Calculated properties

| Compound | System | Theory | Remark | Result |
|---|---|---|---|---|
| CH3CH2OH adsorbed on Ru(0001) precovered with 2.9 tmm per nm² | 1.02 nm² cell, tmm: trimethylenemethane | RPBE//rev-vdW-DF2 | the same calculation in rev-vdW-DF2 missed its lab check on clean surfaces; it binds differently on the clean surface | coverage-induced change in adsorption energy from the clean surface (positive if weaker) 0.12 eV |
| polar orthorhombic Hf0.5Zr0.5O2 (space group 29) with cation-site Lu at 6.25% and compensating O vacancies on 1.56% of the O sublattice | (111) film under -2% biaxial strain, one quasirandom Hf15Zr15Lu2O63 supercell, lowest of the unconstrained polarization-reversal paths found, 32 f.u. reversed | r2SCAN+rVV10 | - | volume per cation at the transition state 33.19 Å^3; computed E_g (at the transition state) 3.83 eV |